crystal & symmetry & case & theory & remark & result \\
\hline
methyl-terminated OSG (SiCOH) with Me/Si = 1.0 (Si22C22O33H66 cell) & - & reaction Si-CH3 + H2S → Si-SH + CH4 of one molecule with one Si-CH3 bond, attack on Si bonded to 3 O and 1 C, cleaving one 1.84 Å bond to C that carries 3 H and 1 Si, at 111°, 111° and 112° to that bond, site chosen for low TS energy & r²SCAN+rVV10 & not checked against measurements; the glass is a bond-switching model & energy of the unreacted molecule adjacent to the bond vs. the isolated molecule and guest-free glass -0.43 eV \\
amorphous SiO_x network with stoichiometry x = 1.5 (represented by Si44O66) & - & one HF molecule & rev-vdW-DF2 on r²SCAN+rVV10 geometries & not checked against measurements; the glass is a bond-switching model; in some cells a lower path may be missing & activation energy for permeation, from the gas phase to the top of the easiest path through the glass (median of 5 cells) 0.21 eV; activation energy for diffusion, from the most stable site to the top of the easiest path through the glass (median of 5 cells) 0.70 eV \\
monoclinic HfO2 & P21/c & Mg on Hf's site next to interstitial Li, in its lowest form at each charge & DD-r²SCAN & not checked against measurements & lowest principal elastic dipole moment at charge -1 and EF = Ev (positive sign: defect expands the lattice) -3.7 eV; middle eigenvalue of the elastic dipole tensor, charge state -1, EF at the valence band maximum (positive for lattice expansion) 0.9 eV; largest principal value of the elastic dipole tensor in charge state -1 with the Fermi level at the VBM (positive for lattice expansion) 7.5 eV \\
reaction Ru(C6H6)(chd)(g) + AlH3(N(CH3)3)(g) → RuAl(s) + C6H6(g) + 3/4 N(CH3)3(g) + 13/4 C2H4(g) + 1/4 HCN(g) & - & chd: 1,3-cyclohexadiene & rev-vdW-DF2 & this method missed its lab check, putting depositions too far uphill & reaction energy (electronic) -0.84 eV; reaction free energy ΔG(T = 200 °C, pi = 1 bar for each gas) -3.38 eV; reaction free energy ΔG(T = 300 °C, pi = 1 bar for each gas) -3.90 eV; reaction free energy ΔG(T = 400 °C, pi = 1 bar for each gas) -4.42 eV \\
thermal ALD of Al3Ti on Al-terminated Al3Ti(110) using Ti(CH3)Cl3 followed by Al(N(CH3)2)3 and then H2 & - & doses: 10 Pa for 2 s then 100 Pa for 10 s then 100 Pa for 10 s, with 5 s purges & a mean-field microkinetic model on RPBE//rev-vdW-DF2 (worse than guessing on published processes) & this model missed its lab check; growth from the precursor alone may be false; the model has no sink for the precursor's carbon, so any that stays limits growth; saturation is unsure, as dense layers rebuild the surface; self-limited growth, off the film's composition, with solid TiC favoured; the precursor alone deposits more if its residues can form a compound & net growth per cycle (GPC) of Al at 200 °C 0.033 atoms/nm²; net growth per cycle (GPC) of Ti at 200 °C 1.0 atoms/nm²; net growth per cycle (GPC) of Al at 300 °C 1.7 atoms/nm²; net growth per cycle (GPC) of Ti at 300 °C 5.2 atoms/nm² \\
α-Al2O3 & No. 167 & Be-on-Al substitution, total magnetic moment 3 μB for q = +2 and 2 μB for q = +1 & HISS & the spin is unsure; such values missed their lab check & vertical PL energy, conduction band electron captured by the defect at q = +2 7.02 eV; vertical optical ionization energy, hole to the valence band, initial charge state +2 2.42 eV \\
AlSb & No. 216 & under (111)[1-10] shear, all other stress components relaxed & r²SCAN & - & volumetric strain at a shear strain of 21% -1.3 %; volumetric strain at a shear strain of 24.5% -2.0 %; volumetric strain at a shear strain of 28% -2.8 %; volumetric strain at a shear strain of 31.5% -3.8 %; volumetric strain at a shear strain of 35% -5.0 % \\
(001)-(2×1) surface of Ge, clean away from the reaction site & - & reaction SH* → S* + H* (decomposition of an adsorbed fragment; the group's H moves to a surface Ge atom that is two bonds from its site, and its S atom bonds to a surface Ge atom that is bonded to its site) at the two atoms of one dimer (Ge-SH and Ge-H), 2.56 nm² slab cell & transition-state theory on RPBE//r²SCAN+rVV10 & r2SCAN+rVV10 missed its lab check on barriers; may be too high, as neighbouring dimers tilt alike at a saddle; this method's largest rise lies between other states & base-10 logarithm of the barrier-crossing rate constant in s⁻¹ at 300 °C 2.3; base-10 logarithm of the barrier-crossing rate constant in s⁻¹ at 400 °C 3.8; base-10 logarithm of the barrier-crossing rate constant in s⁻¹ at 500 °C 4.8 \\